compound; symmetry; system; method; result
Au2AlSn; P-6m2; -1.5% uniaxial strain along [0001]; PW91; "density of states within about 0.2 eV of the Fermi energy 0.295 states/eV per atom; average electron speed at the Fermi level 10.48 10⁵ m/s; E_strain 1.758 meV/atom; uniaxial stress (+ tensile, − compressive) -1.783 GPa"
TiSn₂S₃Se₃; P3m1; P = 0.5 GPa; rev-vdW-DF2; cell volume per atom 23 Å3/atom
ordered W₀.₅Mo₀.₅; Cmmm; biaxially strained by -4.5% in the (001) plane; PET-OMat-S (machine-learned potential); lowest zone-centre optic mode frequency (negative when imaginary) 137.9 1/cm
ordered Ta₀.₅Nb₀.₅P; Pc; biaxially strained by +0.75% in the (001) plane; SevenNet-0 (machine-learned potential); "E_strain 1.771 meV/atom; mean in-plane normal stress in the tension-positive convention 2.348 GPa"